Simulation summary

LAK run on tetragonal Al₃NiPt₂ in I4̄2d finished: density of states within about 0.4 eV of the Fermi level = 0.544 states/eV per atom, energy relative to the P-4m2 order = 8.273 meV/atom
GAM run on monoclinic BiAgNa₂S₄ in P2 finished: density of states within about 0.4 eV of the Fermi level = 0.420 states/eV per atom
PBEsol run on trigonal NbTa₂Hf₉O₃ in P3̄m1, uniaxial [0001] strain of -0.75% finished: density of states within about 0.4 eV of the Fermi level = 0.667 states/eV per atom, energy relative to the unstrained cell = 0.875 meV/atom, uniaxial stress, positive in tension = -1.987 GPa
PBEsol run on monoclinic Ga₂ZrHf in C2, -1.5% (100) biaxial strain finished: density of states within about 0.4 eV of the Fermi level = 0.594 states/eV per atom, energy relative to the unstrained cell = 7.836 meV/atom, mean in-plane stress, positive in tension = -4.320 GPa
SCAN run on trigonal NiCo₆Ge₂Si₂ in P3m1 finished: density of states within about 0.4 eV of the Fermi level = 0.580 states/eV per atom, spin polarisation near the Fermi level = -27.57 %, largest spin moment on one atom = 1.902 μB
PBEsol run on monoclinic PdAg₃PtNb in C2/m finished: density of states within about 0.4 eV of the Fermi level = 0.667 states/eV per atom, energy relative to the Pm order = 10.44 meV/atom
r2SCAN run on monoclinic MnCuBaTe₃ in P2₁/m finished: density of states within about 0.4 eV of the Fermi level = 0.391 states/eV per atom, spin polarisation near the Fermi level = 82.73 %, largest spin moment on one atom = 3.924 μB
r2SCAN run on tetragonal AlCu₆Co in P4/mmm finished: density of states within about 0.4 eV of the Fermi level = 0.349 states/eV per atom, largest spin moment on one atom = 1.815 μB
HSE06 run on trigonal RuCoFeGe in P3m1, P3m1 ordering, 33% unlike pairs finished: density of states within about 0.4 eV of the Fermi level = 0.212 states/eV per atom, spin polarisation near the Fermi level = 57.64 %, largest spin moment on one atom = 3.449 μB
HSE06 run on trigonal Pt₃ZrSe₅Te₃ in P3m1, applied [112̄0]–[11̄00] shear of +0.75% finished: density of states within about 0.4 eV of the Fermi level = 0.211 states/eV per atom
PBEsol run on monoclinic Co₃Ru₇W₂ in Pm finished: density of states within about 0.4 eV of the Fermi level = 0.895 states/eV per atom, spin polarisation near the Fermi level = -0.62 %, largest spin moment on one atom = 0.563 μB
r2SCAN run on PtPdSi in Pnma finished: density of states within about 0.4 eV of the Fermi level = 0.174 states/eV per atom
PBEsol+SOC run on D03 Fe₃Si, spin polarisation off finished: density of states within about 0.4 eV of the Fermi level = 2.266 states/eV per atom, energy relative to the ferromagnetic start = 298.6 meV per Fe atom
LDA run on tetragonal AgIr₃Ti₈ in P4/mmm finished: density of states within about 0.4 eV of the Fermi level = 0.558 states/eV per atom
HSE06 run on orthorhombic AlB₅N₃Sb₃ in Amm2 (remark: doubtful) finished: density of states within about 0.4 eV of the Fermi level = 0.145 states/eV per atom
r2SCAN run on tetragonal AuAgCo₄Zr₆ in I4/mmm, uniaxial [001] strain of -0.5% finished: density of states within about 0.4 eV of the Fermi level = 1.083 states/eV per atom, energy relative to the unstrained cell = -0.009 meV/atom, uniaxial stress, positive in tension = -0.231 GPa
r2SCAN run on hexagonal Ru₂SrBaO₆ in P6₃/mmc, at a pressure of 2 GPa finished: density of states within about 0.4 eV of the Fermi level = 0.572 states/eV per atom
LDA run on tetragonal Ni₂CaSb₂O₄Se₂ in I4/mmm, uniaxial [110] strain of +2.4% finished: density of states within about 0.4 eV of the Fermi level = 0.485 states/eV per atom
LDA run on orthorhombic InSb in Cmcm, +1% (010) biaxial strain finished: density of states within about 0.4 eV of the Fermi level = 0.422 states/eV per atom
r2SCAN+D3(BJ) run on triclinic C₁₂H₈Br₂AgN₄ in P1̄ (remark: doubtful: a missing or small moment may come from starting with too little spin, or none) finished: density of states within about 0.4 eV of the Fermi level = 0.104 states/eV per atom
PBEsol run on monoclinic CuPdRh₆ in C2/m, C2/m ordering, 83% unlike pairs finished: density of states within about 0.4 eV of the Fermi level = 1.336 states/eV per atom, energy relative to the C2/m order with 50% unlike pairs = -1.869 meV/atom
WC run on orthorhombic Bi₂FeCoO₈ in Cmmm, +1.5% (100) biaxial strain finished: density of states within about 0.4 eV of the Fermi level = 0.451 states/eV per atom, spin polarisation near the Fermi level = -51.33 %
PBEsol run on monoclinic Ga₄PdCo₂Ir in C2 finished: density of states within about 0.4 eV of the Fermi level = 0.536 states/eV per atom, spin polarisation near the Fermi level = 2.97 %, largest spin moment on one atom = 0.627 μB, energy relative to the R-3m order = 0.180 meV/atom
PBEsol run on monoclinic BiAg₅O₅ in C2/m, +0.8% (001) biaxial strain finished: density of states within about 0.4 eV of the Fermi level = 0.346 states/eV per atom, energy relative to the unstrained cell = 0.541 meV/atom, mean in-plane stress, positive in tension = 0.823 GPa
r2SCAN+rVV10 run on V2Mn4GeSi in P4/mmm, P4/mmm order with 33% unlike pairs finished: density of states within about 0.4 eV of the Fermi level = 0.920 states/eV per atom
MN12-SX run on ZrNbC in P-3m1 finished: density of states within about 0.4 eV of the Fermi level = 0.441 states/eV per atom
PBEsol run on rhombohedral Cr₂Sr₃O₈ in R3̄m, uniaxial [0001] strain of +0.75% finished: density of states within about 0.4 eV of the Fermi level = 0.382 states/eV per atom, spin polarisation near the Fermi level = 97.78 %, energy relative to the unstrained cell = 0.342 meV/atom, uniaxial stress, positive in tension = 1.151 GPa
r2SCAN+D3(BJ) run on C20H20F6O4PS12 in P-1, at 1.5 GPa finished: density of states within about 0.4 eV of the Fermi level = 0.062 states/eV per atom
PBEsol run on Ru3Pd3Al5Sn in Cmm2, +1% biaxial strain in the (001) plane finished: density of states within about 0.4 eV of the Fermi level = 0.249 states/eV per atom, energy relative to the unstrained cell = 2.805 meV/atom, mean in-plane stress, positive in tension = 3.220 GPa
HSE06+D3(BJ) run on TiNb3S4Se4 in P3m1, at 4.5 GPa finished: density of states within about 0.4 eV of the Fermi level = 0.208 states/eV per atom, spin polarisation near the Fermi level = -46.10 %, largest spin moment on one atom = 0.535 μB
LDA run on Mn5Ir in Cmmm finished: density of states within about 0.4 eV of the Fermi level = 1.240 states/eV per atom, largest spin moment on one atom = 2.852 μB
HSE06 run on orthorhombic Rh₂SrSiGe in Fmm2, I4mm atomic arrangement finished: density of states within about 0.4 eV of the Fermi level = 0.235 states/eV per atom